1. VNiPt<sub>2</sub> [Pmmn, #59]: r2SCAN meta-GGA rms Fermi velocity 3.30 10⁵ m/s, ω<sub>p</sub> (E ∥ a) 3.65 eV, ω<sub>p</sub>,b 4.24 eV, plasma frequency for light polarized along c 2.66 eV
2. Ba<sub>2</sub>MoO<sub>5</sub> [P4mm, #99]: mTASK computed lowest vertical gap relative to E<sub>g</sub> at the mTASK level 0.10 eV
3. Mg<sub>2</sub>As<sub>2</sub>Te<sub>2</sub>Se<sub>3</sub> [P-3m1, #164], temperature: 600, bands: hse06, carriers: electrons, doping: 19: perturbation theory (r2SCAN) high-frequency dielectric constant used as input to AMSET 14.9
4. SrCaHgGe [P4/nmm, #129], (100) surface plane: r2SCAN meta-GGA γ<sub>surf</sub> 0.7 J m⁻²
5. ordered Zr<sub>0.75</sub>Ti<sub>0.25</sub>O<sub>2</sub> [I-42m, #121]: HSE06 hybrid DFT formation enthalpy -3.5 eV/atom
6. Re<sub>8</sub>B [P-3m1, #164], non-spin-polarized: r2SCAN meta-GGA V/N 14 A^3/atom
7. BiRhS [P2<sub>1</sub>3, #198]: r2SCAN+rVV10 V/N 19 A^3/atom
8. Cs<sub>2</sub>Pd<sub>3</sub>PtSe<sub>6</sub> [R-3m, #166]: r2SCAN+rVV10 V/N 28 A^3/atom
9. TlYS4 [I4/mcm]: r2SCAN+rVV10 shear modulus G 27 GPa, elastic modulus 70 GPa
10. GaTeI [Pmn21]: HSE06+D3 computed minimum vertical gap between the valence and conduction bands 2.63 eV, theoretical density 5.42 g/cm^3, formation energy ΔE<sub>cp</sub> relative to the most competing phases -36 meV/atom; vs experiment: GaTeI (phase not stated): density 4.75 g/cm³
11. KFeS<sub>2</sub> [P2<sub>1</sub>/c, #14], temperature: 300: HSE06 hybrid DFT (remark: without scattering by spins) lattice thermal conductivity along the most conductive direction at 300 K from the Boltzmann transport equation with HSE06 0.84 W/m·K, average isotopically pure lattice thermal conductivity at 300 K (BTE, HSE06) 0.66 W/m·K, κ<sub>lat</sub> (a axis, 300 K, HSE06 BTE) 0.47 W/m·K, bb component of the lattice thermal conductivity tensor at 300 K (BTE with HSE06 force constants) 0.84 W/m·K, HSE06 κ<sub>ph</sub>(300 K) along the crystallographic c axis from the Peierls–Boltzmann equation 0.68 W/m·K
12. Ag<sub>2</sub>ScInTe<sub>4</sub> [I-42m, #121], temperature: 300, bands: hse06, carriers: holes, doping: 19: AMSET without the carriers' screening of phonons (r2SCAN's bands fitted to HSE06's, with spin-orbit coupling) Seebeck coefficient calculated with AMSET at 300 K and a hole concentration of 10¹⁹ cm⁻³ 399 μV K⁻¹, maximum p-type power factor at 300 K from AMSET 10.6 μW/(cm K²), p-type PF_max (AMSET, best axis, 300 K) 14.5 μW/(cm K²), p-type power factor anisotropy at 300 K (AMSET, best-axis peak over worst-axis value at the same doping) 5.2, maximum p-type thermoelectric figure of merit at 300 K (assumed κ<sub>L</sub>) 0.26
13. In<sub>2</sub>Ti<sub>2</sub>O<sub>7</sub> [Fd-3m, #227]: r2SCANh electronic dielectric constant 5.57, min. optical phonon freq. (Γ point) -79 cm⁻¹, highest Γ-point phonon frequency including LO–TO splitting 827 cm⁻¹
14. KCo2Te2 [Cmmm], double counting: fixed, bands: r2scan, kelvin: 600, wavelength: 5000: r2SCAN+DMFT at 600 K with no U on the anions and a fixed double counting, paramagnetic, from the conductivity under 0.5 eV (remark: as a metal, which may be false) plasma energy from the DMFT conductivity integrated up to 0.5 eV 2.48 eV
15. Ca<sub>3</sub>NdTbTe<sub>3</sub>Se<sub>2</sub> [R3m, #160], wavelength: 633, thickness: 10: r2SCAN meta-GGA CIELAB red–green component 4, CIELAB b* -15, C* (CIE L*C*h) 15, solar absorptance of a flat surface 65 %, visible light transmittance of a film 10 nm thick 90 %, width of the hyperbolic energy window 0.65 eV
16. Mg<sub>6</sub>B<sub>2</sub>N [P-6m2, #187]: DFT (PBEsol) V/N 15 A^3/atom
17. BiInO<sub>3</sub> [R3c, #161]: r2SCANh formation enthalpy -1.5 eV/atom
18. YScO<sub>2</sub>F<sub>2</sub> [P2<sub>1</sub>, #4]: r2SCAN meta-GGA V/N 13 A^3/atom
19. YbTa<sub>2</sub>O<sub>6</sub> [Pnma, #62]: r2SCAN meta-GGA net magnetization 0.0 μB/atom
20. Cu2BeGeSe4 [I-42m]: r2SCAN meta-GGA theoretical density 5.37 g/cm^3, formation energy ΔE<sub>cp</sub> relative to the most competing phases 36 meV/atom, cohesive energy E<sub>c</sub> 3.63 eV/atom
21. Sc<sub>2</sub>NbB<sub>5</sub> [Pmma, #51], (112) surface plane: r2SCAN meta-GGA γ<sub>surf</sub> 2.8 J m⁻²
22. Be<sub>3</sub>AlAsTe<sub>3</sub> [Pmn2<sub>1</sub>, #31], (010) surface plane: r2SCAN meta-GGA γ<sub>surf</sub> 0.3 J m⁻²
23. Ga<sub>2</sub>Ge<sub>3</sub>Se [I-4m2, #119], (001) surface plane: r2SCAN+rVV10 vacuum work function 5.1 eV
24. HgMo3Te2Se4 [P-6m2]: r2SCAN+rVV10 theoretical density 7.66 g/cm^3, formation energy ΔE<sub>cp</sub> relative to the most competing phases 32 meV/atom, cohesive energy E<sub>c</sub> 3.94 eV/atom
25. tetragonal SnP: r2SCAN with the coupling to phonons electronic specific heat coefficient γ calculated with r2SCAN 1.58 mJ/(mol K²)
26. Zn<sub>3</sub>Sn<sub>2</sub>P<sub>4</sub>Te [Cmc2<sub>1</sub>, #36]: HSE06 hybrid DFT computed band gap 0.8 eV
27. SrGe2 [I41/amd], (213) surface: r2SCAN meta-GGA γ<sub>surf</sub> 0.6 J m⁻²
28. Sc<sub>3</sub>Al<sub>5</sub>O<sub>12</sub> [R3, #146], temperature: 300: r2SCAN meta-GGA lattice thermal conductivity along the c axis at 300 K (BTE, r2SCAN) 12.08 W/m·K
29. ZnGa<sub>2</sub>SnP<sub>4</sub> [I-42m, #121]: HSE06 hybrid DFT electron complexity factor (HSE06) 2.2, HSE06 electron effective mass along the lightest direction 0.44 m₀, largest principal electron effective mass (HSE06) 0.69 m₀, HSE06 minimum direct CB1–CB2 splitting near the CBM 0.03 eV, assured n-type complexity factor calculated with the HSE06 hybrid functional 2, assured m*<sub>DOS</sub>,e (HSE06) 0.97 m₀
30. FeN [F-43m, #216], double counting: fixed, bands: r2scan, kelvin: 600, wavelength: 5000: r2SCAN+DMFT at 600 K with no U on the anions and a fixed double counting, paramagnetic, from the conductivity under 0.5 eV (remark: as a metal, which may be false) plasma energy from the DMFT conductivity integrated up to 0.5 eV 4.61 eV
31. KTb2AgSe4 [Cmcm]: r2SCAN+rVV10 V/N 26 A^3/atom
32. LiMgSc<sub>6</sub>Zr<sub>4</sub>N<sub>12</sub> [Fmm2, #42]: r2SCAN meta-GGA V/N 11 A^3/atom